DFT results

r2SCAN+rVV10 run on film of β-WP2(010) on fcc Al(100) finished: ideal work of separation (W_sep) = 1.69 J/m², shortest distance across the interface = 2.35 angstrom, contact potential difference V_CPD = 0.732 eV